First-principles data

1. monoclinic HfO2 in P21/c, La on Hf's site next to interstitial H, net spin 1 μB at charge +1 and 0 μB at charge 0, in a metastable form at charge 0: HSE06 + one-dimensional multiphonon theory (remark: the host also self-traps holes; from an extrapolated curve; such values missed their lab check badly, and real capture can be far faster) hole capture cross section by direct multiphonon emission at 300 K for the defect in charge state 0 4.6e-16 cm², hole capture cross section by direct multiphonon emission at 150 K for the defect in charge state 0 3e-16 cm², hole capture cross section by direct multiphonon emission at 450 K for the defect in charge state 0 5.9e-16 cm², hole capture coefficient C_p at 300 K by direct multiphonon capture, initial charge state 0 3.1e-09 cm³/s, E_a(σ_p) near 300 K, q = 0 before capture 0.02 eV
2. α-GaN, substitutional osmium impurity at the gallium site (Os_Ga), spin magnetic moments of 2 and 1 μB in charge states +3 and +2, respectively: DD-r2SCAN + one-dimensional multiphonon theory with HSE06 coupling (remark: the repulsion is overstated; such values missed their lab check badly, and real capture can be far faster) hole capture cross section by direct multiphonon emission at 300 K for the defect in charge state +2 1.7e-20 cm²
3. beta-Si3N4, substitutional zirconium impurity at the silicon site (Zr_Si), spin magnetic moments of 1 and 0 μB in charge states -1 and -2, respectively: DD-r2SCAN + one-dimensional multiphonon theory with HSE06 coupling (remark: such values missed their lab check badly, and real capture can be far faster) electron capture cross-section σ_n at 300 K via direct multiphonon emission, defect charge q = -1 before capture 1.2e-16 cm²
4. Si-I, hydrogen at an interstitial site (H_i), net spin moment: 1 μB for charge 0, 0 μB for charge -1, metastable defect configuration for charge 0: HISS + one-dimensional multiphonon theory with HSE06 coupling (remark: one charge is never the lowest (negative U); other routes probably dominate; such values missed their lab check badly, and real capture can be far faster) electron capture cross-section σ_n at 300 K via direct multiphonon emission, defect charge q = 0 before capture 6.3e-20 cm²
5. 4H-SiC, titanium–vacancy complex (Ti_Si–V_C), on a hexagonal C lattice site and a quasi-cubic Si lattice site, total spin moment 0 μB in the +2 charge state and 1 μB in the +1 charge state: HSE06 + one-dimensional multiphonon theory (remark: such values missed their lab check badly, and real capture can be far faster) hole capture cross section by direct multiphonon emission at 300 K for the defect in charge state +1 8.3e-21 cm², hole capture cross section by direct multiphonon emission at 150 K for the defect in charge state +1 9.7e-22 cm², hole capture cross section by direct multiphonon emission at 450 K for the defect in charge state +1 2.7e-20 cm², hole capture coefficient C_p at 300 K by direct multiphonon capture, initial charge state +1 7.6e-14 cm³/s, E_a(σ_p) near 300 K, q = +1 before capture 0.08 eV
6. InGaZnO4 in P2/m, monoclinic, substitutional sulfur impurity at the oxygen site (S_O), cations ordered, O site, first shell of 1 Ga + 3 In with mean distance 2.15 Å, m_tot = 1 μB at q = +1 and 0 μB at q = 0, metastable (not lowest-energy) state at q = +1: HSE06 + one-dimensional multiphonon theory (remark: one charge is never the lowest (negative U); from an extrapolated curve; near or past the s-wave limit, so it only shows fast capture; such values missed their lab check badly, and real capture can be far faster) hole capture cross section by direct multiphonon emission at 300 K for the defect in charge state 0 9.5e-15 cm², hole capture cross section by direct multiphonon emission at 150 K for the defect in charge state 0 1.3e-14 cm², hole capture cross section by direct multiphonon emission at 450 K for the defect in charge state 0 7.6e-15 cm², hole capture coefficient C_p at 300 K by direct multiphonon capture, initial charge state 0 7.7e-08 cm³/s, E_a(σ_p) near 300 K, q = 0 before capture -0.01 eV